Simulation summary

r2SCAN meta-GGA run on BaLaIn2 (Imm2) finished: formation energy = -0.57 eV per atom
r2SCAN meta-GGA run on ReSrN₃ (R3c, #161) finished: formation energy = -0.61 eV per atom
rev-vdW-DF2 run on InSiTe₃ (P3̄1m, #162) finished: formation energy = -0.19 eV per atom
r²SCAN+rVV10 run on K₃ReO₂C₄N₄ (P1̄, #2) finished: formation energy = -0.64 eV per atom
HSE06 hybrid DFT run on CuAu-ordered CuGaS2 (P-4m2), no spin finished: formation energy = -0.72 eV per atom
r2SCAN meta-GGA run on SrAg2Tl (Imma) finished: formation energy = -0.20 eV per atom
r2SCAN meta-GGA run on PdSm₂BaO₅ (P4/mbm, #127) finished: formation energy = -2.92 eV per atom
HSE06+D3 run on β-SbO₂ finished: formation energy = -1.42 eV per atom; vs experimental value: Sb2O4 (cervantite, Pna21): formation enthalpy = -907.5 kJ/mol (298.15 K)
r2SCAN meta-GGA run on ScF₃ (P3̄c1, #165) finished: formation energy = -4.09 eV per atom; vs experimental value: ScF3 (Pm-3m): formation enthalpy = -1629.2 kJ/mol (298 K)
r²SCAN+D4 run on Sb2S3 (R-3m) finished: formation energy = -0.24 eV per atom; vs experimental value: Sb2S3 (amorphous, orange): formation enthalpy = -36 kcal/mol (298 K)
r2SCAN meta-GGA run on MgLiSi (P6̄2m, #189) finished: formation energy = -0.15 eV per atom
r²SCAN+rVV10 run on InCa₂SbTe₄ (Cmmm, #65) finished: formation energy = -1.05 eV per atom